First-principles data

At the r²SCAN level, ErPd2Ge (space group Pnma) shows a G-modulus of 48 GPa and an elastic modulus (E) of 129 GPa.

At the r²SCAN level, Bi10Mo3O24 (space group C2) shows a G-modulus of 31 GPa and an elastic modulus (E) of 81 GPa.

At the GGA-PBEsol level, L12 Ni3In shows a G-modulus of 73 GPa and an elastic modulus (E) of 193 GPa.

According to r²SCAN, TcZn15Sn16As24N8 (space group P1) has a G-modulus of 38 GPa and an elastic modulus (E) of 97 GPa.

According to r²SCAN, Bi4MgO9 (space group P2/c) has a G-modulus of 37 GPa and an elastic modulus (E) of 97 GPa.

According to r²SCAN, ZrTa3C4 (space group I4/mmm) has a G-modulus of 222 GPa and an elastic modulus (E) of 538 GPa.

According to r²SCAN, TiMn3 (space group Cm) has a G-modulus of 85 GPa and an elastic modulus (E) of 184 GPa.

According to r²SCAN, ordered VW0.5Mo0.5 (space group Fm-3m) has a G-modulus of 64 GPa and an elastic modulus (E) of 176 GPa.

At the r²SCAN level, ordered W0.125Mo0.875 (space group R-3m) shows a G-modulus of 129 GPa and an elastic modulus (E) of 334 GPa.

According to r2SCAN+U, Mn2Ge3O8 (space group C2/m) has a G-modulus of 57 GPa and an elastic modulus (E) of 153 GPa.

According to r²SCAN, Gd3Al2 (space group P42/mnm) has a G-modulus of 39 GPa and an elastic modulus (E) of 95 GPa.

According to r²SCAN, SrAg (space group Pnma) has a G-modulus of 14 GPa and an elastic modulus (E) of 37 GPa.